Computed values

We ran r²SCAN+rVV10 on the (010) surface of AlCrSe3 [Cmc21] (ending in Se over Se and Al) and found that its change in distance of the outermost Se atoms from the slab midplane on relaxation is 0.00 angstrom.
When SnPb3Te4(0 1 0) [Pmn21] (outermost layer Te, subsurface Sn) is calculated with r²SCAN+rVV10, the change in distance of the outermost Te atoms from the slab midplane on relaxation is -0.10 angstrom.
We ran r²SCAN on Ni4Ca4Ge3(1 0 0) [Cmcm] (outermost layer Ni4Ca4Ge3, subsurface Ni4Ca4Ge3) and found that its change in distance of the outermost Ni atoms from the slab midplane on relaxation is -0.20 angstrom.
When thortveitite-type In2Si2O7(0 0 1) (outermost layer half a layer of In, subsurface 2 O) is calculated with r²SCAN, the change in distance of the outermost In atoms from the slab midplane on relaxation is -1.24 angstrom.
We ran r²SCAN+U on double perovskite MnNiBi2O6(0 1 0) [P21/c] (outermost layer O, subsurface O) and found that its change in distance of the outermost O atoms from the slab midplane on relaxation is -0.08 angstrom.
When the (010) surface of Ca4IrGa [C2/c] (ending in 2 Ca over Ga) is calculated with r²SCAN, the change in distance of the outermost Ca atoms from the slab midplane on relaxation is -0.05 angstrom.
When BiCoO5As(1 0 0) [P-1] (outermost layer BiO, subsurface O) is calculated with r²SCAN+U, the change in distance of the outermost Bi atoms from the slab midplane on relaxation is -0.13 angstrom and the change in distance of the outermost O atoms from the slab midplane on relaxation is -0.01 angstrom.
We ran r²SCAN+U on spinel Cr2CoO4(1 1 0) [Fd-3m] (outermost layer half a layer of O, subsurface half a layer of Cr, half a layer of O and CoCrO2) and found that its change in distance of the outermost O atoms from the slab midplane on relaxation is -0.05 angstrom.
We ran r²SCAN on Ru4Si3(1 0 0) [Pnma] (outermost layer Ru (out of Ru3Si), subsurface Ru (out of Ru3Si), Si, half a layer of Ru2Si2, Ru2Si (out of Ru3Si), Ru2Si (out of Ru3Si) and Si) and found that its change in distance of the outermost Ru atoms from the slab midplane on relaxation is -0.17 angstrom.
We ran r²SCAN on the (010) surface of Sc3Ni2Si3 [Cmcm] (ending in 2 Sc over 2 Si) and found that its change in distance of the outermost Sc atoms from the slab midplane on relaxation is -0.11 angstrom.
We ran r²SCAN on SnV3(1 1 0) [Cmcm] (outermost layer Sn, subsurface V) and found that its change in distance of the outermost Sn atoms from the slab midplane on relaxation is 0.10 angstrom.
We ran r²SCAN on Zn2SrP2(0001) [P-3m1] (outermost layer Zn, subsurface P) and found that its change in distance of the outermost Zn atoms from the slab midplane on relaxation is -0.22 angstrom.
We ran r²SCAN on full-Heusler GaFeCo2(1 1 0) (outermost layer GaFeCo2, subsurface GaFeCo2) and found that its change in distance of the outermost Fe atoms from the slab midplane on relaxation is -0.09 angstrom, its change in distance of the outermost Co atoms from the slab midplane on relaxation is 0.00 angstrom and its change in distance of the outermost Ga atoms from the slab midplane on relaxation is 0.10 angstrom.
When VAlO3(0 0 1) [P-1] (outermost layer V, subsurface 3 O) is calculated with r²SCAN+U, the change in distance of the outermost V atoms from the slab midplane on relaxation is -0.47 angstrom.
When NiAs-type SnCu(0001) (outermost layer half a layer of Cu, subsurface Sn) is calculated with r²SCAN, the change in distance of the outermost Cu atoms from the slab midplane on relaxation is -0.22 angstrom.
When TiUBaO6(0 1 1) [P21/c] (outermost layer O, subsurface O and Ba) is calculated with r²SCAN, the change in distance of the outermost O atoms from the slab midplane on relaxation is -0.06 angstrom.